Calculated properties

formula  space group  system  method  average outward relaxation of the first-neighbor shell around the defect [angstrom]  maximum host-atom displacement [angstrom]
Ru2CuZn9  P4/mmm  neutral Cu-on-Zn antisite (site 3 of 4), 48-atom cell  r²SCAN  -0.019  0.067
Ga7InN7As  Pm, No. 6  neutral nitrogen monovacancy (V(N)) (site 5 of 7), 32-atom cell  r²SCAN  -0.092  0.274
TaNb2WP4  Pmm2  neutral Nb-on-W antisite, 32-atom cell  r²SCAN  0.029  0.031
Hf2ZrTiS8  P3m1  neutral S vacancy (site 1 of 8), 36-atom cell  r2SCAN+D3(BJ)  0.309  0.323
Mg-Hf-Al compound MgHfAl2  P4/mmm, No. 123  neutral magnesium monovacancy (V(Mg)), 32-atom cell  r²SCAN  -0.043  0.052
hafnium titanium nitride Hf2Ti2N3  P-1, No. 2  neutral nitrogen monovacancy (V(N)) (next to 3 Hf and 3 Ti), 35-atom cell  r²SCAN  0.041  0.107
zirconium nickel germanide ZrNi3Ge2  P63/mmc, No. 194  neutral antisite zirconium on the nickel sublattice (Zr(Ni)) (7-fold site), 36-atom cell  r²SCAN  0.252  0.772
cesium gadolinium telluride CsGdTe4  P4/nbm, No. 125  neutral gadolinium monovacancy (V(Gd)), 24-atom cell  GGA-PBEsol  -0.015  0.107
Ni2CaSiAs  I4mm, No. 107  neutral nickel monovacancy (V(Ni)), 25-atom cell  r²SCAN  -0.030  0.068
Ba2GeNAs  P21/m, No. 11  neutral barium monovacancy (V(Ba)) (3-fold site), 40-atom cell  r²SCAN  0.302  0.357
ordered TaW0.25Mo0.75  Pmmm, No. 47  neutral molybdenum monovacancy (V(Mo)) (site 1 of 2), 32-atom cell  r²SCAN  -0.044  0.046
Ba3Nb2TiO9  P-3m1  neutral Nb vacancy, 30-atom cell  r²SCAN  0.186  0.217